Simulation summary

r2SCAN+rVV10 predicts that the cubic FeCo(110)/cubic AgSbF$_{6}$(110) interface (remark: this method failed a lab check: work of separation) has a work of separation of 1.31 J m-2.
r2SCAN+D4 gives Bi$_{2}$TeS$_{2}$ in R3m a mean atomic volume of 29 Å³/atom.
r2SCAN+rVV10 gives the cubic HfB$_{12}$(110)/monoclinic ScTaO$_{4}$(110) interface a minimum interfacial distance of 1.44 angstrom and a dipole potential step across the interface of 1.28 eV.
r2SCAN+rVV10 with HSE06 band edges gives monolayer PtTe$_{2}$ stacked on monolayer GaSe (remark: this method failed a lab check: barrier for holes) a band offset VBM(GaSe) − VBM(PtTe$_{2}$) of -1.79 eV.
r2SCAN+rVV10 predicts that the hexagonal LaZn$_{5}$(0001)/tetragonal MgSb$_{2}$O$_{6}$(101) interface, coincidence cell 2 (remark: this method failed a lab check: work of separation) has a work of separation of 2.86 J m-2.
r2SCAN gives the (001) surface of VPd2 in Immm a γ$_{surf}$ of 1.9 J m-2.
r2SCAN+rVV10 predicts that F-43m GaAs(111)A on P63/mmc InSe(0001), fit 2 has a work of separation of 0.370 J m-2, a minimum interfacial distance of 2.99 angstrom and a dipole potential step across the interface of 0.228 eV.
r2SCAN+rVV10 gives Au(111) on B2O3(01−11) (trigonal boria structure) (remark: this method failed a lab check: a work of adhesion's change between two substrates) a work of separation of 0.340 J m-2, an interfacial work of adhesion (bounded above by 2γ of the metal) of 0.343 J m-2 and a contact angle θ of 136 degrees.
r2SCAN+rVV10 gives the cubic BeSe(110)/cubic InP(110) interface a work of separation of 0.307 J m-2, a minimum interfacial distance of 2.19 angstrom and a dipole potential step across the interface of -0.0293 eV.
r2SCAN+rVV10 predicts that the cubic Ni(111)/cubic PbS(111) interface (remark: this method failed a lab check: work of separation) has a work of separation of 0.783 J m-2.
r2SCAN+rVV10 with HSE06 band edges predicts that monolayer PtSeS stacked on monolayer WSeTe (remark: unreliable, as it has next to no gap) has a band offset CBM(PtSeS) − CBM(WSeTe) of -1.22 eV.
HSE06 with r2SCAN's spin-orbit shift gives monolayer GaGeTe stacked on monolayer W$_{0.75}$Mo$_{0.25}$S$_{2}$ a theoretical E$_{g}$(W0.75Mo0.25S2) of 2.05 eV and a theoretical E$_{g}$(GaGeTe) of 1.58 eV.